DFT results

Formula & Space group & Theory & Result & experimental value \\
\hline
MgSb₄Te₄ & R3̄m, No. 166 & r2SCAN+rVV10 & density 5.91 g/cm³; decomposition energy (negative if stable) 31 meV atom⁻¹; E_coh 2.83 eV atom⁻¹; DOS at EF 0.02 per eV per atom & - \\
Zn2Ga3MoO8 & P2221 & DFT-r2SCAN & total magnetic moment per atom 0.0 μB/atom & - \\
Ni3Pd5Ag & I4mm & DFT-r2SCAN & G-modulus 58 GPa; modulus of elasticity in tension 156 GPa & - \\
Ba₇Mo₄Tc₄O₂₄ & P4̄3m, No. 215 & DFT-r2SCAN & total magnetic moment per atom 0.2 μB/atom & - \\
WN & Pnma, No. 62 & DFT-r2SCAN & density 16.17 g/cm³; decomposition energy (negative if stable) 215 meV atom⁻¹; E_coh 6.64 eV atom⁻¹; DOS at EF 0.35 per eV per atom & WN (phase not stated): density 15940 kg/m³, or 15.94 g/cm³ \\
eta-Nb₃Fe₃N & - & DFT-r2SCAN & B0 217 GPa & - \\
Ti₄CdB₆ & P6̄m2, No. 187 & DFT-r2SCAN & enthalpy of formation -0.9 eV atom⁻¹ & - \\
NiW₂O₇ & P2/c, No. 13 & r2SCAN+U+rVV10 & total magnetic moment per atom 0.0 μB/atom & - \\
BiNbSe₄ & P2₁/c, No. 14 & r2SCAN+rVV10 & density 6.36 g/cm³; decomposition energy (negative if stable) 67 meV atom⁻¹; E_coh 3.99 eV atom⁻¹ & - \\
MnS (0001) surface & R3̄m, No. 166 & r2SCAN+rVV10 & surface energy 0.1 J m-2 & - \\
TiV2Ge & P42/mmc & DFT-r2SCAN & G-modulus 71 GPa; modulus of elasticity in tension 179 GPa & - \\
Ti₄MnIn₂Al & P4/mmm, No. 123 & DFT-r2SCAN & density 5.95 g/cm³; decomposition energy (negative if stable) 16 meV atom⁻¹; E_coh 4.09 eV atom⁻¹; DOS at EF 0.29 per eV per atom & - \\